crystal & space group & system & method & result \\
\hline
K2PtSeS & Pmmm & -2.4% biaxial strain in the (001) plane, other dimensions held & PET-OMat-S (machine-learned potential) & strain-induced change in total energy 9.871 meV atom⁻¹; average in-plane stress (tensile positive) -2.618 GPa \\
As5 Ga8 In2 Sb5 & Cm & (001)-plane biaxial strain: -1% & GGA-PBEsol & maximum first-shell As–neighbour separation r$_{max}$ 2.616 Å; ε$_{zz}$ (z normal to the (001) plane) 0.709 % \\